Task: estimate the r²SCAN ΔSCF on r²SCAN+rVV10 geometries result for a surface Al atom (bonded to 5 O, and to O of the adsorbate; 1.9 Å below the adsorbate-free surface's top heavy atom) beside intact adsorbed acetic acid on amorphous Al2O3 surface at a coverage of 7.2 OH per nm² (adsorbed at an areal density of 0.90/nm²) (remark: one small patch, and a learned potential made the glass; the surface is metastable, as it has a lower form).
Answer: core-level Al 2p3/2 binding-energy shift (relative to the substrate's own line) 0.70 eV, initial-state part of the Al 2p3/2 shift (relative to the substrate's own line) 0.53 eV and final-state (screening) part of the Al 2p3/2 shift (relative to the substrate's own line) 0.17 eV